Calculated properties

trigonal Ge6SiSn (P3m1) was studied in BLYP, where its DOS near EF (about ±0.4 eV) equals 0.074 states/eV per atom.
The point defect Si_Al (site 1 of 2) in trigonal Al2C4Mo3Ta3 (P3m1) (16.7% Si) was studied in GGA-PBE, where its DOS near EF (about ±0.4 eV) equals 0.473 states/eV per atom.
The point defect Sb_Sn in rock-salt PSn (1 in 16) was studied in GGA-PBEsol, where its DOS near EF (about ±0.4 eV) equals 0.330 states/eV per atom.
Hf substituting for Bi in BiRuO3 (R3c) (1 in 6) was studied in r²SCAN (remark: doubtful), where its DOS near EF (about ±0.4 eV) equals 0.546 states/eV per atom.
orthorhombic B2Co3Ni (Fmm2) was studied in revPBE, where its DOS near EF (about ±0.4 eV) equals 1.049 states/eV per atom, its spin polarization near the Fermi level equals -43.32 % and its maximum site-projected spin moment equals 0.840 μ_B.
TiNbCo6 (P4/mmm) was studied in revTPSS, where its DOS near EF (about ±0.4 eV) equals 1.141 states/eV per atom.
Within r²SCAN, the point defect Nb_W (site 2 of 2) in orthorhombic MoP4TaW2 (Pmm2) (25% Nb) is found to have a DOS near EF (about ±0.4 eV) of 0.406 states/eV per atom.
The point defect v_Se^{0} (next to 2 Nb and 1 W) in a sheet of NbS2Se2W (36-atom cell) was studied in GGA-PBEsol, where its DOS near EF (about ±0.4 eV) equals 0.422 states/eV per atom.
The point defect Fe_Mn in L10 MnPt (1 in 16) was studied in GGA-PBEsol, where its DOS near EF (about ±0.4 eV) equals 0.607 states/eV per atom, its spin polarization near the Fermi level equals 7.51 %, its net spin magnetization integrated over the cell equals 0.353 μ_B and its maximum site-projected spin moment equals 3.444 μ_B.
The point defect Mn_Re in tetragonal AlRe2 (I4/mmm) (1 in 18) was studied in GGA-PBEsol, where its DOS near EF (about ±0.4 eV) equals 0.451 states/eV per atom.
Within GGA-PBEsol, a sheet of MoTe2 is found to have a DOS near EF (about ±0.4 eV) of 0.303 states/eV per atom.
Within GGA-PBE, orthorhombic MoPt2Si3 (Pmc21) is found to have a DOS near EF (about ±0.4 eV) of 0.215 states/eV per atom.
Within GGA-PBEsol, the point defect Bi_W in hexagonal CN2TiW2 (P-6m2) (1 in 8) is found to have a DOS near EF (about ±0.4 eV) of 0.336 states/eV per atom.
monoclinic GeSi3Zr2 (C2/m) was studied in LDA, where its DOS near EF (about ±0.4 eV) equals 0.263 states/eV per atom.
The point defect Sn_Ge^{0} (site 1 of 7) in trigonal Ge7SiSn4 (P3m1) (36-atom cell) was studied in LDA, where its DOS near EF (about ±0.4 eV) equals 0.157 states/eV per atom.
Within PW91, the point defect C_N (next to 2 Mo and 4 Nb) in orthorhombic MoN2Nb (Pmm2) (25% C) is found to have a DOS near EF (about ±0.4 eV) of 0.250 states/eV per atom.
Within LDA, the point defect Va_Se^{0} (next to 3 V) in hexagonal Se4TaV (P-6m2) (under -0.8% of biaxial strain in the (0001) plane, 24-atom cell) is found to have a DOS near EF (about ±0.4 eV) of 0.612 states/eV per atom.
The point defect v_W^{0} in a sheet of NbS3SeW (36-atom cell) was studied in GGA-PBE, where its DOS near EF (about ±0.4 eV) equals 0.484 states/eV per atom.
hexagonal C3Mo2W (P-6m2) was studied in AM05, where its DOS near EF (about ±0.4 eV) equals 0.214 states/eV per atom.
Within GGA-PBE, cubic Ba2CaIrO6 (Fm-3m) (remark: not the ground state; doubtful) is found to have a DOS near EF (about ±0.4 eV) of 0.327 states/eV per atom and a maximum site-projected spin moment of 1.443 μ_B.
Within PBE+U, the point defect W_Ti in anti-CdI2-type OTi2 (25% W) is found to have a DOS near EF (about ±0.4 eV) of 0.480 states/eV per atom.
Within PBE+D3(BJ), the point defect Ag_Au (site 2 of 2) in orthorhombic Au3Cu3Sn2 (Amm2) (8.33% Ag) is found to have a DOS near EF (about ±0.4 eV) of 0.274 states/eV per atom.
Ga substituting for Tl in Zr3Tl (Pm-3n) (1 in 8) was studied in GGA-PBEsol, where its DOS near EF (about ±0.4 eV) equals 0.979 states/eV per atom.
Within SCAN, the point defect H_i^{0} in orthorhombic IrO4Ti (Cmmm) (24-atom cell) is found to have a DOS near EF (about ±0.4 eV) of 0.296 states/eV per atom.
V substituting for Cr in CrWCN (Pmm2) (25% V) was studied in LDA, where its DOS near EF (about ±0.4 eV) equals 0.360 states/eV per atom.
Al substituting for Sn in SnSi7 (P3m1) (1 in 4) was studied in GGA-PBEsol, where its DOS near EF (about ±0.4 eV) equals 0.084 states/eV per atom.
The point defect Mo_Nb (3-fold site) in rhombohedral C3Nb2Ta2 (R3m) (1 in 8) was studied in WC, where its DOS near EF (about ±0.4 eV) equals 0.396 states/eV per atom.
Within AM05, the point defect N_O (site 6 of 8) in monoclinic MoO8TiW2 (Cm) (12.5% N) is found to have a DOS near EF (about ±0.4 eV) of 0.208 states/eV per atom.
Within revTPSS, Ta3AlSi2C5 (Cm) is found to have a DOS near EF (about ±0.4 eV) of 0.173 states/eV per atom.
Within r²SCAN, the point defect v_Sc^{0} in L12 Al3Sc (Pm-3m) (32-atom cell) is found to have a DOS near EF (about ±0.4 eV) of 0.321 states/eV per atom.
Within GGA-PBE, a neutral Te vacancy (next to 3 Ti) in TiSnS2Te2 (P3m1) (24-atom cell) is found to have a DOS near EF (about ±0.4 eV) of 0.609 states/eV per atom.
Within GGA-PBE, the point defect Ga_Si in rhombohedral Ge2PbSi (R3m) (1 in 7) is found to have a DOS near EF (about ±0.4 eV) of 0.159 states/eV per atom.